Computed values

rhombohedral CrN<sub>5</sub>Zr<sub>4</sub> in No. 166 was studied in SOGGA (remark: doubtful: it includes the strain energy of another functional's geometry), where its formation energy equals -1.65 eV/atom. orthorhombic HgSeSn<sub>2</sub>Te<sub>2</sub> in No. 44 was studied in r²SCAN, where its formation energy equals -0.23 eV/atom. trigonal C<sub>2</sub>Ga<sub>2</sub>MnMo<sub>3</sub> in No. 156 was studied in PBEsol, where its formation energy equals -0.20 eV/atom. Within PBEsol, cubic Al<sub>3</sub>Fe<sub>2</sub>Ga in No. 227 is found to have a formation energy of -0.28 eV/atom. monoclinic Ba<sub>3</sub>IrO<sub>6</sub> in No. 12 was studied in HSE06, where its formation energy equals -2.03 eV/atom. NiCrF5 in C2/c was studied in r²SCAN, where its formation energy equals -2.64 eV/atom. Within RPA@r2SCAN, L10 PtV is found to have a formation energy of -0.61 eV/atom. Within PBEsol, LaGaB2O6 in R-3 is found to have a formation energy of -2.69 eV/atom. Within RPA@r2SCAN, orthorhombic Al<sub>2</sub>LaY in No. 38 (remark: doubtful: it includes the strain energy of another functional's geometry) is found to have a formation energy of -0.42 eV/atom. cubic F<sub>3</sub>GaNb in No. 221 was studied in PBEsol (remark: doubtful: a missing or small moment may come from starting with too little spin, or none), where its formation energy equals -1.60 eV/atom. Within r²SCAN, rhombohedral AgBrMg<sub>2</sub>O<sub>6</sub> in No. 146 (remark: doubtful: two programs disagree under PBEsol) is found to have a formation energy of -0.92 eV/atom. cubic AlNbRh<sub>4</sub> in No. 216 was studied in LDA, where its formation energy equals -0.22 eV/atom. orthorhombic BInIr<sub>2</sub> in No. 63 was studied in r²SCAN, where its formation energy equals -0.23 eV/atom. tetragonal Ca<sub>2</sub>O<sub>8</sub>STe in No. 115 was studied in SevenNet-l3i5 (machine-learned potential), where its formation energy equals -1.85 eV/atom. Within r²SCAN, trigonal Pt<sub>2</sub>RhRu<sub>5</sub> in No. 156 (remark: doubtful: it includes the strain energy of another functional's geometry) is found to have a formation energy of 0.01 eV/atom. Zn2Pb2As3P in C2 was studied in PBEsol, where its formation energy equals 0.01 eV/atom. tetragonal Ge<sub>2</sub>Hf<sub>2</sub>Nb in No. 127 was studied in MACE-MPA-0 (machine-learned potential), where its formation energy equals -0.69 eV/atom. SrCa3MgIn3 in R3m (R3m order with 25% unlike pairs) was studied in SevenNet-0 (machine-learned potential), where its formation energy equals -0.38 eV/atom. Within MACE-MPA-0 (machine-learned potential), tetragonal AlNi<sub>4</sub>Zr<sub>5</sub> in No. 83 is found to have a formation energy of -0.45 eV/atom. Within SOGGA, tetragonal AsCa<sub>2</sub>MgN in No. 123 is found to have a formation energy of -1.01 eV/atom. orthorhombic Cr<sub>3</sub>Ni<sub>5</sub> in No. 65 was studied in optPBE-vdW (remark: doubtful), where its formation energy equals 0.02 eV/atom. PtSe5SF2 in P1 was studied in r2SCAN+rVV10, where its formation energy equals -0.49 eV/atom. Within r2SCAN-L, alpha-cesium lead bromide is found to have a formation energy of -1.55 eV/atom. Within r²SCAN, MoCo2 in I41/amd (remark: doubtful: it includes the strain energy of another functional's geometry) is found to have a formation energy of 0.24 eV/atom. Ca4SbAsBr2 in I-4m2 was studied in LAK (remark: doubtful: it includes the strain energy of another functional's geometry), where its formation energy equals -1.65 eV/atom. tetragonal SrTe<sub>3</sub> in No. 113 was studied in r²SCAN, where its formation energy equals -0.93 eV/atom. Within r²SCAN, rhombohedral BiH<sub>6</sub>V in No. 148 is found to have a formation energy of 0.44 eV/atom. Within LDA, Hf2Ir2Co2InPb in P-4m2 (remark: doubtful: it includes the strain energy of another functional's geometry) is found to have a formation energy of -0.29 eV/atom. tetragonal AsPt<sub>8</sub>Sc<sub>2</sub> in No. 123 was studied in PBEsol, where its formation energy equals -0.87 eV/atom. cubic AgNi<sub>4</sub>Sn in No. 216 was studied in rMS-RPBEl, where its formation energy equals 0.04 eV/atom. monoclinic Au<sub>3</sub>Ca<sub>2</sub>O<sub>6</sub>Ru in No. 12 was studied in r²SCAN, where its formation energy equals -1.53 eV/atom. Within r²SCAN, rhombohedral CdMgSeTe in No. 160 is found to have a formation energy of -0.96 eV/atom.